Computed values

We ran DFT (r2SCAN) on SrCaAu4 (P6/mmm) and found that its incompressibility is 64 GPa.

We ran DFT (r2SCAN) on the 155Gd Mössbauer spectrum of Ba3Gd2MoO9 (C2/c) and found that its isomer shift δ at the Gd site referred to a source embedded in SmPd3 is 0.41 mm/s, its electric quadrupole interaction parameter eQV_zz for gadolinium is 0.98 mm/s, its V_zz at the Gd nucleus is 2.23 ×10²¹ V/m² and its EFG asymmetry parameter η at the Gd site is 0.11.

When YMg2Cu2 (P21/m) is calculated with DFT (r2SCAN), the V_zz at the Y nucleus is 10.4 ×10²¹ V/m² and the EFG asymmetry parameter η at the Y site is 0.14.

We ran r2SCAN+rVV10 shifted to the HSE06 gap on HgCd3Br8 (R-3m) and found that its n(E ⊥ c) at 589 nm is 2.12 and its refractive index along the c axis at 589 nm is 2.09.